Simulation summary

PdCuIn4 in I422, (100) surface, 9.9 Å film / PBEsol (remark: doubtful) / density of states within about 0.2 eV of the Fermi level 0.423 states/eV per atom
MgPbSn2Te4 in P2/m, monoclinic / GAM / computed gap between filled and empty levels 0.000 eV
TiRuIr2O8 in Imm2, orthorhombic / PBEsol / longitudinal speed of sound in a polycrystal 6.796 km/s / transverse speed of sound in a polycrystal 3.302 km/s / elastic Debye temperature 504.9 K
GaAl5N3As3 in P1, triclinic, neutral N vacancy (site 1 of 3), supercell of 24 atoms / r2SCAN / density of states within about 0.4 eV of the Fermi level 0.118 states/eV per atom
LaMn4Al8 in I4/mmm, tetragonal / HSE06 (remark: not the ground state) / density of states within about 0.4 eV of the Fermi level 0.349 states/eV per atom / spin polarisation near the Fermi level -32.56 % / largest spin moment on one atom 3.639 μB
wolframite-type ferric vanadate in P2/c, monoclinic, (001)-oriented surface, slab thickness = 4.8 Å / HISS (remark: not the ground state) / ionization energy 9.65 eV
Ca2AgIn8 in P4/mmm, neutral In vacancy (site 1 of 3), 33-atom cell / PBEsol / density of states within about 0.4 eV of the Fermi level 0.419 states/eV per atom
HfZr2NbN4 in P2/m, monoclinic / PBEsol / density of states within about 0.4 eV of the Fermi level 0.361 states/eV per atom
MgZnGeSi2O8 in Cm, monoclinic / rigid-ion Morse (force field) / shear modulus (Hill average) 84.10 GPa / Young's modulus (Hill average) 210.2 GPa / highest zone-centre vibration of the computed cell 943.8 cm⁻¹ / energy of mixing from Zn2GeSi2O8 and Mg2GeSi2O8 in the C2/m structure 0.286 meV/atom / Poisson's ratio (Hill average) 0.250 / longitudinal speed of sound in a polycrystal 7.679 km/s
dinickel germanide (Ni2Ge) in P63/mmc, hexagonal, Bi at the Ge position, substitution level 1/12 / TM (remark: doubtful: it includes the strain energy of another functional's geometry) / substitution energy 2.27 eV
Nb5W2 in I4/mmm, tetragonal, neutral W vacancy, tungsten-rich, 35 atoms/cell / HSE06 (remark: doubtful: it includes the strain energy of another functional's geometry) / formation energy 4.12 eV
NbMoSi in P-62m, hexagonal, (10-10)-oriented surface, slab thickness = 11.9 Å / PBEsol / surface energy 2.97 J/m2
Sc3TaNb2C6 in C2/m, monoclinic, (010)-oriented surface, slab thickness = 9.5 Å / r2SCAN+SOC / computed band gap 0.00 eV
BaNbRhO6 in P312, (11-20) surface, 5.3 Å film / PBEsol / largest spin moment on one atom 0.000 μB
IrPdGe2 in Pmn21, orthorhombic / PBEsol / formation energy -0.45 eV/atom
hexagonal dichromium nitride / LDA / density of states within about 0.4 eV of the Fermi level 1.056 states/eV per atom